Computed values

Formula	Case	Method	Remark	⁷¹Ga QCC (C_Q) [MHz]	EFG tensor asymmetry
amorphous form of InGaZnO₄	Ga atom (bonded to 4 O at 1.82 to 1.88 Å), defect-free quenched configuration #6	r²SCAN	such values missed their lab check; a learned potential made the glass; the sign means little, as η is near 1	-13.6	0.96